- the aqueous cleavage of the Si-N bond of SiF3-N(SiH3)2 (a cluster model of silicon nitride) by water (helped by H2SO4), 3 further explicit waters, etchant at 1 mol/L, its parts already together, associative path: ωB97M-V/SMD//B3LYP-D4 (remark: this method missed its lab check; the change with temperature is unreliable; ωB97M-V's Si-N barriers are far below those from measured etch rates) activation free energy at 80 °C (largest rise from the reactants or any earlier minimum) 59.2 kJ mol⁻¹, log10(k_Eyring/s⁻¹) per bond at 80 °C with 1 mol/L pre-associated etchant 4.1, activation free energy at 160 °C (largest rise from the reactants or any earlier minimum) 76.0 kJ mol⁻¹, log10(k_Eyring/s⁻¹) per bond at 160 °C with 1 mol/L pre-associated etchant 3.8